Q: What does r²SCAN+rVV10 give for wurtzite Al0.86Sc0.14N(0001) sandwiched between short-circuited Co(0001) electrodes (8 cation planes thick, ordered alloy with zigzag chains of the rarer cation, hcp Co strained to fit the film, abrupt single-domain model, at the interface that the polarization points toward) (remark: not checked against measurements; an electrode reconstructed)?
A: The areal density of contacts from the film's Sc to the electrode's Co is 11.5 per nm², the shortest length of contacts from the film's Sc to the electrode's Co is 2.56 Å, the mean length of contacts from the film's Sc to the electrode's Co is 3.24 Å, the areal density of contacts from the film's Al to the electrode's Co is 26.3 per nm², the shortest length of contacts from the film's Al to the electrode's Co is 2.59 Å and the mean length of contacts from the film's Al to the electrode's Co is 2.77 Å.